| compound | case | method | remark | result |
|---|---|---|---|---|
| bare C54-TiSi2(001) | F atom (bonded to Si of the surface) of reacted NF3 (split into N (on Si and Ti), F (on Si) and 2 × F (on Ti)), coverage 0.64 per nm² | r²SCAN ΔSCF on r²SCAN+rVV10 geometries | not checked against measurements; the thin slab distorts; the surface is metastable, as it has a lower form; other products may be lower | F 1s binding energy shift relative to F bonded to N in gas-phase NF₃ (work function of the adsorbate-free surface added) -5.59 eV; ΔBE_initial(F 1s) vs. F bonded to N in NF₃(g), with Φ of the adsorbate-free surface added -3.11 eV; final-state relaxation contribution to the F 1s chemical shift from fluorine bonded to nitrogen in the free NF₃ molecule, vacuum-referenced by adding the adsorbate-free surface's work function -2.48 eV |
| Ir_Mo point defect in suspended monolayer 2H-MoTe₂ | - | r²SCAN+rVV10 + SOC | such values missed their lab check | (0/1-) CTL above the VBM 0.96 eV; (0/1-) CTL below the CBM 0.08 eV; defect level ε(0/-1) with respect to the vacuum level -3.99 eV |
| wurtzite GaN co-doped with Be (8.33% of cation sites) and Sn (8.33% of cation sites) | no applied stress, one SQS realization with cell contents Ga₄₀Be₄Sn₄N₄₈ | r2SCAN meta-GGA | the same calculation in r2SCAN+rVV10 missed its lab check | ε∞ (E ⊥ c) 5.55; electronic dielectric constant along [0001] 5.78 |
| germanium-I | interstitial B, in the q = +1 charge state | DFT (PBEsol) | from a small supercell, whose images affect the defect strongly; the host's gap nearly or wholly closes in this functional; the force constants are rough | bond-stretching force constant k between B and its nearest Ge neighbor 5.7 eV/Å²; k_stretch(B–Ge) for the 2nd closest Ge atom to B 3.6 eV/Å²; B–Ge stretching force constant for the 3rd to 5th nearest Ge atoms 2.6 eV/Å² |